First-principles data

| formula | symmetry | system | theory | remark | result |
|---|---|---|---|---|---|
| zinc-blende AlP | F-43m | Sb on Al's site | DD-RSH-CAM | - | highest stable charge 2 e; lowest stable charge 0.00 e |
| the reaction CH2NH2* → CH2* + NH2* on Ru(10-11) | - | - | RPBE//rev-vdW-DF2 | - | activation barrier from the adsorbed reactant 1.13 eV |
| the gas-phase ion-pair formation e⁻ + AlH2(NMe2) → AlH2⁺ + NMe2⁻ + e⁻ | - | - | r2SCAN-D4//ωB97X-D3(BJ) | not checked against measurements | thermochemical threshold energy at 0 K 10.65 eV |
| the aqueous cleavage of the Ge-O bond of Ge(OH)3-OGe(OH)3 (a cluster model of GeO2) by H3PO4 | - | 3 further explicit waters, etchant at 1 mol/L, associative path | ωB97M-V/SMD//B3LYP-D4 | this method missed its lab check | Gibbs energy of the reactant complex relative to the separated reactants (25 °C) 6.2 kJ/mol; Gibbs energy of the first transition state relative to the separated reactants (Ge-O forms, 25 °C) 23.1 kJ/mol; Gibbs energy of the intermediate relative to the separated reactants (adduct, 25 °C) 18.7 kJ/mol; Gibbs energy of the second transition state relative to the separated reactants (Ge-O breaks and H transfer, 25 °C) 39.0 kJ/mol; Gibbs energy of the product complex relative to the separated reactants (25 °C) 20.4 kJ/mol |
| F-terminated Si0.5Ge0.5(100)-(2×1) surface with one F per dimer atom | - | etch step (*Si)2(*SiF)GeF + HF(g) → (*Si)(*SiF)GeF2 + *SiH (HF breaking the Ge-Si back bond), initial bond lengths at one Ge site: Ge–F 1.74 Å, Ge–Si 2.40, 2.41, 2.46 Å, cell area 1.22 nm² | HSE06-D3(BJ)//r2SCAN+rVV10 | r2SCAN+rVV10 missed its lab check on barriers; one random arrangement of the alloy | activation barrier (from the adsorbed state) 1.94 eV; transition-state energy (relative to the separated reactants) 1.48 eV; reverse barrier 1.24 eV |
| gaseous ZrF4(PMe3) | - | name: tetrafluoro(trimethylphosphine)zirconium | B2GP-PLYP-D3(BJ)//ωB97X-D3(BJ) | not checked against measurements | vertical ionization energy 9.80 eV; adiabatic ionization energy 8.43 eV |
| α-Al2O3 | R-3c | Be on Al's site, in its lowest form at each charge | HSE06 hybrid DFT | the supercell may bias an open shell's anisotropy; not checked against measurements | lowest principal value of the elastic dipole (positive if it expands the crystal) (charge 0) -2.7 eV; middle principal value of the elastic dipole (positive if it expands the crystal) (charge 0) -1.0 eV; highest principal value of the elastic dipole (positive if it expands the crystal) (charge 0) 5.4 eV |
| gaseous Hf(NHMe)(OMe)3 | - | name: trimethoxo(methylamido)hafnium | ωB97M-V without VV10//ωB97X-D3(BJ) | not checked against measurements | mean static electronic polarizability 17.3 Å³ |
| a C dangling bond (backed by three Si) with added H near the interface of SiO2 on the polar faces of 4H-SiC | - | 1.0 Å into the 4H-SiC from interface 2, the C face, (000-1), of 4H-SiC against SiO2 | HSE06 hybrid DFT | one site in one model | net spin moment (charge state 0) 0.00 μB |
| F⁻ production by DEA to gas-phase InF3(C2H4) with InF2(C2H4) as the neutral fragment | - | - | ωB97M-V//ωB97X-D3(BJ) | not checked against measurements | thermochemical threshold energy at 0 K 1.35 eV |
| c-Si | - | B–vacancy pair (B_Si–Va_Si), most favourable atomic arrangement for each defect charge | HSE06 hybrid DFT | it may have changed its form | change in formation energy at -1% strain under uniaxial stress along [110] in the most favourable orientation (charge +1, Fermi level at the valence band top) -83 meV |
| amorphous 5:1:3 indium-gallium-zinc oxide | - | Zn atom (bonded to 4 O; 3.54 Å from the defect) at an O vacancy (charge +2; the missing O was bonded to 2 In, 1 Ga and 1 Zn; nearest metals In at 2.3 Å, In at 2.3 Å, Zn at 2.5 Å, Ga at 2.9 Å and In at 3.3 Å) | HSE06 on r2SCAN geometries | such values missed their lab check; a learned potential made the glass; the structure isn't a minimum in HSE06; includes a lasting rearrangement of the glass | quadrupole coupling C_Q of ⁶⁷Zn 26.9 MHz |
| amorphous SiO2 with 4.1 OH per nm² | - | reaction C6H12BO3* + H* → C6H13BO3 at a full inhibitor layer of pinacolborane (bound by HBpin + H* → BC6H12O2* + H2; 2.8 per nm²), 1.45 nm² cell | transition-state theory on optB88-vdW//r2SCAN+rVV10 | r2SCAN+rVV10 missed its lab check on layers' densities and losses; one patch of a glass that a learned potential made; the reference surface relaxed to a lower form; the slab has a lower form | Arrhenius activation energy of the forward reaction (250 °C) 1.61 eV; log10 of the rate constant of the forward reaction in s⁻¹ (250 °C) -3.1; log10 of the reverse rate constant in s⁻¹ (250 °C) 8.8; Arrhenius activation energy of desorption of the gaseous product (250 °C) 0.81 eV; log10 of the rate constant of desorption of the gaseous product in s⁻¹ (250 °C) 9.2 |
| a-Si2N2O with mixed termination (1.7 NH2 + 3.4 OH + 3.4 NH per nm²) | - | reaction O-H* + Ge2H6 → O-GeH3* + GeH4, supercell area of 1.18 nm² | optB88-vdW//r2SCAN+rVV10 | r2SCAN+rVV10 missed its lab check on barriers; a lower path may exist; its edge-sharing tetrahedra may be unusually reactive; one patch of a glass that a learned potential made; the saddle may be that of another motion; the slab has a lower form | activation barrier (from the adsorbed state) 1.67 eV; transition-state energy (relative to the separated reactants) 1.10 eV |
| tetragonal GeO2 | - | P at an interstitial site | HSE06 hybrid DFT | a lower state may be missing; this method missed its lab check | highest stable charge 5 e; lowest stable charge 0.00 e |
| N vacancy near the interface of Si3N4 on polar Al0.25Ga0.75N surfaces | - | 0.8 Å into the Al0.25Ga0.75N from interface 2, the N face, (000-1), of Al0.25Ga0.75N against Si3N4, at a site bonded to 3 Ga + 1 Si, Fermi level at the VBM of Al0.25Ga0.75N, against N2 molecules | r2SCAN meta-GGA | one site in one model; not checked against measurements | formation energy (charge +3) 2.01 eV; formation energy (charge +2) 2.41 eV; formation energy (charge +1) 2.27 eV; formation energy (charge 0) 4.49 eV; formation energy (charge -1) 6.95 eV; formation energy (charge -2) 10.52 eV |